Computed values

gas-phase ion-pair formation e⁻ + Ru(NMe2)2 → Ru(NMe2)⁻ + NMe2⁺ (rearranged) + e⁻
functional: ωB97M-V//ωB97X-D3(BJ)
remark: not checked against measurements; spin-contaminated
thermochemical threshold energy at 0 K: 7.86 eV

electron-induced fragmentation of a free TaF₄(NiPr₂) molecule into TaF₄ + NiPr₂⁺ + 2e⁻ with the ion in a rearranged structure
functional: B2GP-PLYP-D3(BJ)//ωB97X-D3(BJ)
remark: not checked against measurements
thermochemical threshold energy at 0 K: 8.58 eV

gas-phase dissociative ionization e⁻ + V(tBu)Cl3 → V(tBu)Cl2 + Cl⁺ + 2 e⁻
functional: B2GP-PLYP-D3(BJ)//ωB97X-D3(BJ)
remark: not checked against measurements; spin-contaminated
thermochemical threshold energy at 0 K: 16.19 eV

gas-phase dissociative electron attachment e⁻ + Co(CO)2(NO)(py) → Co(CO)2(py) + NO⁻, py: pyridine
functional: PBE0-D3(BJ)//ωB97X-D3(BJ)
remark: not checked against measurements
thermochemical threshold energy at 0 K: 1.75 eV